Task: estimate the r2SCAN+SOC result for the (010) surface of HfPt3Pd4 (space group Immm) (6.0 Å film) (remark: doubtful: it includes the strain energy of another functional's geometry).
Answer: surface energy 2.1 J/m2